Ru at the Σ3 (112)[1-10] symmetric tilt grain boundary in fcc Rh, 1.41 solute atoms per nm²; r2SCAN meta-GGA (remark: this method missed its lab check; the solute's site lies off the boundary plane); most negative segregation energy among the sites, from the most stable site in bulk Rh (negative = attractive) -0.02 eV